compound  space group  case  measured  method  B0 [GPa]
Al₈CoHf₂  P4/mmm, tetragonal  -  -  r2SCAN meta-GGA  120
β-InSe  P63/mmc  -  InSe (γ, R3m): bulk modulus = 24 GPa (single crystal, single-crystal XRD)  r2SCAN+rVV10  28
Ti3Fe2Be  P4/mmm  -  -  r2SCAN meta-GGA  177
Zn₃Ni₄Fe  P4/mmm, tetragonal  -  -  r2SCAN meta-GGA  173
Mg₂FeO₅B ludwigite  -  -  -  r2SCAN+U  168
NaCoS₂O₈  C2/m, monoclinic  no spin  -  r2SCAN+rVV10  62
Ni₂Te₃O₈  C2/c, monoclinic  -  -  r2SCAN+U+rVV10  62
P  C2/m, monoclinic  -  P (black, Cmce): bulk modulus = 30.4 GPa (298 K, isothermal)  r2SCAN+D4  8
CdNiLa  P6̄2m, hexagonal  -  -  DFT (PBEsol)  78
Ni₃Fe₅  Cmmm, orthorhombic  -  -  r2SCAN meta-GGA  180
Si₂Se  Imma, orthorhombic  -  -  r2SCAN+rVV10  68
InPd₅Si  P4/mmm, tetragonal  -  -  r2SCAN meta-GGA  168
Pb7Bi4Se13  C2/m  -  -  r2SCAN+rVV10  45
Cu₂OF₂  Fddd, orthorhombic  -  -  r2SCAN+U  41
SrCuZnP₂O₈  P1̄, triclinic  -  -  r2SCAN+U+rVV10  100
NiCu₂SiO₅  C2/c, monoclinic  -  -  r2SCAN+U  109
TaTi₅N₆  C2/m, monoclinic  -  -  r2SCAN meta-GGA  303
Fe₇Nb₆  R3̄m, rhombohedral  -  -  DFT (PBEsol)  220
PbRu₂Ce₂  Cmmm, orthorhombic  -  -  r2SCAN meta-GGA  101
famatinite Cu3SbS4  I-42m  -  -  r2SCAN meta-GGA  77
Ti₂DyNaO₆  Pmn2₁, orthorhombic  -  -  r2SCAN+U  180
Sc₂CaF₈  I4̄2m, tetragonal  -  -  r2SCAN meta-GGA  86
PdEuH₃  Pm3̄m, cubic  -  -  r2SCAN meta-GGA  95
Fe7Al  Im-3m  -  -  r2SCAN meta-GGA  173
K2PdF5  P4/mmm  -  -  r2SCAN+rVV10  29
Ga₄In₂O₉  P1̄, triclinic  -  -  r2SCAN meta-GGA  160
Sc₃AsS₂  Immm, orthorhombic  -  -  r2SCAN meta-GGA  100
YO₂H  P2₁/m, monoclinic  -  -  r2SCAN+rVV10  119
Ni₄Mn  Cmmm, orthorhombic  -  -  r2SCAN meta-GGA  195
Sn₂Mg₂As₃P  C2, monoclinic  -  -  r2SCAN+rVV10  57
V5O9  P1  -  -  r2SCAN+U  182
Sc₂TeS₂  Fddd, orthorhombic  -  -  r2SCAN meta-GGA  57